DFT results

Crystal  Space group  Method  Formation energy [eV per atom]
SmCo2N2  I4/mmm, #139  r2SCAN  -0.30
Tl2PtBr4  P4/mmm  rev-vdW-DF2  -0.57
NaNbO2  P6_3/mmc, #194  r2SCAN+rVV10  -2.46
Hf3MoTc2Ge3  Amm2, #38  PBEsol  -0.66
Tl2BaTe2O8  R-3m, #166  PBE  -1.22
MoMn2B4  Immm  r2SCAN  -0.45
Li2WO3(TeO3)  P3, #143  r2SCAN+rVV10  -2.00
RbK2LuV2O8  P-3m1, #164  r2SCAN  -2.81
LiClF2  C2/m, #12  r2SCAN+rVV10  -1.78
ZnGaON  P3m1, #156  r2SCAN  -1.15
ZrSnO3  R3m  r2SCAN+rVV10  -2.72
KIn5S8  C2/m, #12  r2SCAN  -0.88
AlSn2TaO6  R3m, #160  HSE06  -2.15
Sr2Tl3Pb3  P-6m2  PBEsol  -0.34
KCeNi2P2  P-3m1, #164  r2SCAN  -0.87
CaHSeI  Ima2, #46  r2SCAN+rVV10  -1.25
Zr5Pb3Ge  P63/mcm  r2SCAN  -0.57
In3Sn  P4/mmm, #123  r2SCAN  0.06
Sr(ClO2)2  Amm2, #38  r2SCAN  -0.78
LiN  Pmmm  r2SCAN  -0.39
Sr2ZnGeN  P21/m  r2SCAN+rVV10  -0.67
Ba2H3Br  P-3m1  r2SCAN+rVV10  -1.19
SrHgS2  R-3m  r2SCAN  -1.30
KF3  Pnnm, #58  r2SCAN  -1.56